Compound	Space group	Method	Mean atomic volume [Å^3/atom]
NbW2Rh3Al6	Cmmm	HSE06	14.4
Pd2CuIn4	R-3m	SevenNet-l3i5 (machine-learned potential)	21.4
Cs2Hg2Br2I3Cl	Pm	PBEsol	43.2
HfMoSi	P-62m	MACE-MPA-0 (machine-learned potential)	16.4
Sc5S2	C2/c	MACE-MPA-0 (machine-learned potential)	20.1
Cd4As7P	P1	SevenNet-l3i5 (machine-learned potential)	28.2
CaAg2GeS4	I222	HSE06	22.3
In3Ga3SeTe5	Cm	rVV10	32.9